{"formula": "dissociation of adsorbed RhCl into adsorbed Rh and Cl on Rh(100)", "xc": "RPBE//rev-vdW-DF2", "remark": "this method puts whole depositions too far uphill", "reaction energy with each species adsorbed separately [eV]": 0.12}
{"formula": "the reaction CH2CHCH2* → CH2CCH2* + H* on Si-terminated NiSi2(111) precovered with 2.6 Si per nm²", "case": "1.15 nm² cell", "xc": "optB88-vdW//rev-vdW-DF2", "remark": "not checked against measurements; the surface itself rearranges", "reaction energy with each species adsorbed separately [eV]": 0.01}
{"formula": "the reaction Si3H8* → SiH3SiH2* + SiH3* on Si-terminated Mo3Si(110) precovered with 3.7 PF3 per nm²", "case": "1.35 nm² cell", "xc": "rev-vdW-DF2", "remark": "not checked against measurements; the layer rearranges into a higher form than its reference, and a lower one may exist", "reaction energy with each species adsorbed separately [eV]": -0.65}
{"formula": "Si(111) with one F on each top Si atom", "case": "etch step (*Si)2SiF2 + Br(g) → (*Si)SiBrF2 + *Si• (Br• breaking the Si-Si back bond; once the site has reacted with 1 F2), 1.15 nm² cell", "xc": "HSE06-D3(BJ)//r2SCAN+rVV10", "remark": "not checked against measurements; an adsorbed atom starts beneath the surface; the path was followed in a higher electronic state; without the halogen atom's spin-orbit coupling", "reaction energy from the separated reactants to the product [eV]": -1.64}